Computed values

## Sn2TlBr5 (space group I4/mcm), carriers: holes
hybrid DFT (HSE06) results
mh* in the lightest direction (HSE06): 1.44 m0
HSE06 hole effective mass along the heaviest direction: 1.57 m0
m*_DOS,h (HSE06): 5.42 m0
assured DOS mass md* for holes from HSE06: 5.42 m0
p-type Fermi surface complexity factor calculated with the HSE06 hybrid functional: 6.7
assured valence-band Fermi surface complexity factor Nv*K* from HSE06: 6.7